DFT results

r2SCAN predicts that the bcc Mo Σ3 (112)[1-10] coherent twin boundary with Ti at the boundary (substitutional at Mo site, 8.22 solute atoms/nm²) (remark: the solute's site lies off the boundary plane; the solute changed the boundary's structure) has a closest Ti-Mo approach of 2.70 angstrom, a d_min(Ti-Ti) of 2.73 angstrom, a Bader partial charge on the Ti solute of 1.09 e and a GB expansion along the plane normal, referenced to the clean GB of -0.03 angstrom.